First-principles data

YPd5Si (space group P4/mmm)
functional: r²SCAN
phonon-limited basal-plane resistivity at 300 K: 5.681 uOhm cm
phonon-induced electrical resistivity in the c direction at 300 K: 7.418 uOhm cm
λep: 0.080
average distance an electron travels between collisions at 300 K: 46.69 nm

CdTi (space group P-6m2)
functional: PBEsol
phonon-limited basal-plane resistivity at 300 K: 46.04 uOhm cm
phonon-induced electrical resistivity in the c direction at 300 K: 773.2 uOhm cm
λep: 0.816
average distance an electron travels between collisions at 300 K: 4.579 nm

Al4RhSi2Sr (space group P4/mmm)
functional: r²SCAN
phonon-limited basal-plane resistivity at 300 K: 23.32 uOhm cm
phonon-induced electrical resistivity in the c direction at 300 K: 37.90 uOhm cm
λep: 0.308
average distance an electron travels between collisions at 300 K: 11.51 nm

Al5CaRh (space group P4/mmm)
functional: r²SCAN
phonon-limited basal-plane resistivity at 300 K: 14.02 uOhm cm
phonon-induced electrical resistivity in the c direction at 300 K: 22.85 uOhm cm
λep: 0.348
average distance an electron travels between collisions at 300 K: 10.77 nm

Mo2RuV3 (space group P4/mmm)
functional: r²SCAN
phonon-limited basal-plane resistivity at 300 K: 9.645 uOhm cm
phonon-induced electrical resistivity in the c direction at 300 K: 13.45 uOhm cm
λep: 0.430
average distance an electron travels between collisions at 300 K: 8.817 nm

CaPt2ScTi (space group I-4m2)
functional: r²SCAN
phonon-limited basal-plane resistivity at 300 K: 47.99 uOhm cm
phonon-induced electrical resistivity in the c direction at 300 K: 47.40 uOhm cm
λep: 0.362
average distance an electron travels between collisions at 300 K: 4.058 nm

K (space group Im-3m), +2% (001) biaxial strain
functional: PBEsol
phonon-limited basal-plane resistivity at 300 K: 6.387 uOhm cm
phonon-induced electrical resistivity in the c direction at 300 K: 6.674 uOhm cm
λep: 0.140
average distance an electron travels between collisions at 300 K: 34.23 nm
lab value: unstrained K (Im-3m): resistivity = 7.39 μΩ cm (polycrystal, 298 K), electron–phonon coupling constant = 0.11 (point-contact (transport-like) lambda, free-electron model, point-contact spectroscopy); unstrained K (bcc, Im-3m): resistivity = 7.19 μΩ cm (295 K)

AuSnSr (space group P4/nmm), in the SrRhSn lattice
functional: PBEsol
phonon-limited basal-plane resistivity at 300 K: 76.83 uOhm cm
phonon-induced electrical resistivity in the c direction at 300 K: 158.3 uOhm cm
λep: 0.902
average distance an electron travels between collisions at 300 K: 2.563 nm

Ni2GaAl (space group P4/mmm)
functional: PBEsol
phonon-limited basal-plane resistivity at 300 K: 7.299 uOhm cm
phonon-induced electrical resistivity in the c direction at 300 K: 8.520 uOhm cm
λep: 0.352
average distance an electron travels between collisions at 300 K: 13.24 nm

N2Sc4SeSn (space group P-6m2), in the Sc4SnC2Se lattice
functional: r²SCAN
phonon-limited basal-plane resistivity at 300 K: 28.23 uOhm cm
λep: 0.377
average distance an electron travels between collisions at 300 K: 4.939 nm

MgPt2Zn (space group P4/mmm)
functional: r²SCAN
phonon-limited basal-plane resistivity at 300 K: 4.725 uOhm cm
phonon-induced electrical resistivity in the c direction at 300 K: 3.024 uOhm cm
λep: 0.154
average distance an electron travels between collisions at 300 K: 33.07 nm

La2SbTe (space group P4/mmm)
functional: r²SCAN
phonon-limited basal-plane resistivity at 300 K: 24.59 uOhm cm
phonon-induced electrical resistivity in the c direction at 300 K: 22.90 uOhm cm
λep: 0.237
average distance an electron travels between collisions at 300 K: 9.777 nm

CN2Ti4 (space group I-4m2)
functional: r²SCAN
phonon-limited basal-plane resistivity at 300 K: 45.01 uOhm cm
phonon-induced electrical resistivity in the c direction at 300 K: 51.78 uOhm cm
λep: 0.738
average distance an electron travels between collisions at 300 K: 2.662 nm

AuMg2Zn3 (space group R-3m)
functional: r²SCAN
phonon-limited basal-plane resistivity at 300 K: 9.710 uOhm cm
phonon-induced electrical resistivity in the c direction at 300 K: 8.998 uOhm cm
λep: 0.352
average distance an electron travels between collisions at 300 K: 15.15 nm

Cu2Ga2MgSr (space group P-3m1)
functional: r²SCAN
phonon-limited basal-plane resistivity at 300 K: 8.003 uOhm cm
phonon-induced electrical resistivity in the c direction at 300 K: 127.2 uOhm cm
λep: 0.325
average distance an electron travels between collisions at 300 K: 12.45 nm

NiPtTiZn (space group I-4m2)
functional: PBEsol
remark: doubtful
phonon-limited basal-plane resistivity at 300 K: 47.84 uOhm cm
phonon-induced electrical resistivity in the c direction at 300 K: 59.88 uOhm cm
λep: 0.113
average distance an electron travels between collisions at 300 K: 13.40 nm

InN2SSc4 (space group P-6m2)
functional: r²SCAN
remark: doubtful
phonon-limited basal-plane resistivity at 300 K: 19.47 uOhm cm

RhRu2Ta (space group I-4m2), in the TaRhCu2 lattice
functional: r²SCAN
phonon-limited basal-plane resistivity at 300 K: 13.67 uOhm cm
phonon-induced electrical resistivity in the c direction at 300 K: 13.30 uOhm cm
average distance an electron travels between collisions at 300 K: 5.731 nm

Al2Pt4TiY (space group P-6m2)
functional: r²SCAN
phonon-limited basal-plane resistivity at 300 K: 24.32 uOhm cm
phonon-induced electrical resistivity in the c direction at 300 K: 72.67 uOhm cm
λep: 0.406
average distance an electron travels between collisions at 300 K: 5.263 nm

LaPd4Rh2 (space group I4/mmm)
functional: r²SCAN
phonon-limited basal-plane resistivity at 300 K: 19.17 uOhm cm
phonon-induced electrical resistivity in the c direction at 300 K: 12.96 uOhm cm
λep: 0.376
average distance an electron travels between collisions at 300 K: 5.950 nm

TaV2 (space group I4/mmm)
functional: PBEsol
phonon-limited basal-plane resistivity at 300 K: 24.85 uOhm cm
phonon-induced electrical resistivity in the c direction at 300 K: 44.54 uOhm cm
λep: 1.056
average distance an electron travels between collisions at 300 K: 1.991 nm

TiPdP (space group P-62m), on the lattice of ScPdP
functional: PBEsol
remark: doubtful
phonon-limited basal-plane resistivity at 300 K: 238.2 uOhm cm
phonon-induced electrical resistivity in the c direction at 300 K: 182.2 uOhm cm
λep: 1.075
average distance an electron travels between collisions at 300 K: 1.010 nm

CN5Ta6 (space group P-31m)
functional: r²SCAN
phonon-limited basal-plane resistivity at 300 K: 36.73 uOhm cm
phonon-induced electrical resistivity in the c direction at 300 K: 19.49 uOhm cm
λep: 0.360
average distance an electron travels between collisions at 300 K: 7.223 nm

Cu5Mg (space group R32)
functional: r²SCAN
phonon-limited basal-plane resistivity at 300 K: 4.447 uOhm cm
phonon-induced electrical resistivity in the c direction at 300 K: 4.091 uOhm cm
λep: 0.221
average distance an electron travels between collisions at 300 K: 21.07 nm

CN5V2W4 (space group P3m1)
functional: r²SCAN
phonon-limited basal-plane resistivity at 300 K: 26.44 uOhm cm
phonon-induced electrical resistivity in the c direction at 300 K: 247.7 uOhm cm
λep: 0.775
average distance an electron travels between collisions at 300 K: 3.659 nm

Ta3Ti (space group P4/mmm)
functional: PBEsol
phonon-limited basal-plane resistivity at 300 K: 32.93 uOhm cm
phonon-induced electrical resistivity in the c direction at 300 K: 29.50 uOhm cm
λep: 1.593
average distance an electron travels between collisions at 300 K: 1.644 nm

Ge2HfSb2Zr (space group P4mm)
functional: r²SCAN
phonon-limited basal-plane resistivity at 300 K: 16.65 uOhm cm
phonon-induced electrical resistivity in the c direction at 300 K: 68.14 uOhm cm
λep: 0.367
average distance an electron travels between collisions at 300 K: 9.038 nm

CSiVZr (space group P-3m1), in the TiVCSi lattice
functional: r²SCAN
phonon-limited basal-plane resistivity at 300 K: 19.45 uOhm cm
phonon-induced electrical resistivity in the c direction at 300 K: 30.81 uOhm cm
λep: 0.330
average distance an electron travels between collisions at 300 K: 7.663 nm

MoPt2W (space group I4/mmm), in the WMoRh2 lattice
functional: PBEsol
phonon-limited basal-plane resistivity at 300 K: 26.82 uOhm cm
phonon-induced electrical resistivity in the c direction at 300 K: 23.26 uOhm cm
λep: 0.623
average distance an electron travels between collisions at 300 K: 4.031 nm

AuNTi3 (space group P63/mmc)
functional: r²SCAN
phonon-limited basal-plane resistivity at 300 K: 69.15 uOhm cm
phonon-induced electrical resistivity in the c direction at 300 K: 57.64 uOhm cm
λep: 0.384
average distance an electron travels between collisions at 300 K: 2.959 nm

AuSiSr (space group P-6m2)
functional: r²SCAN
phonon-limited basal-plane resistivity at 300 K: 16.16 uOhm cm
phonon-induced electrical resistivity in the c direction at 300 K: 94.94 uOhm cm
λep: 0.471
average distance an electron travels between collisions at 300 K: 6.790 nm

CaLaSe2 (space group R-3m)
functional: r²SCAN
phonon-limited basal-plane resistivity at 300 K: 37.90 uOhm cm
phonon-induced electrical resistivity in the c direction at 300 K: 49.69 uOhm cm
λep: 0.412
average distance an electron travels between collisions at 300 K: 5.169 nm